Calculated properties

- KLiF2 [P4/mmm]: DFT (r2SCAN) (remark: doubtful: the cell and its end members may not have kept one structure) energy of mixing from LiF and KF in the Fm-3m structure 308.3 meV/atom